Simulation summary

Ga2InScO6 in No. 146; DFT-PBE; isotropic shear modulus μ (Hill approximation) 69.04 GPa; polycrystalline Young's modulus (Hill) 181.4 GPa; elastic stiffness coefficient c11 296.4 GPa; elastic stiffness coefficient c12 147.1 GPa; elastic stiffness coefficient c13 94.18 GPa; elastic stiffness coefficient c33 227.4 GPa
FeCdMg6O8 in No. 123; DFT-PBE; cell length a 4.380 Å; c-axis lattice parameter 8.656 Å
indium oxide chloride in No. 59, isolated sheet, thickness of 2 layers; hybrid DFT (HSE06); conduction band minimum below the vacuum level 4.72 eV
K4ZnAsP in R3m, Li substituting for Zn, 1 in 4; r²SCAN+rVV10; highest spin moment of any atom 0.167 μ_B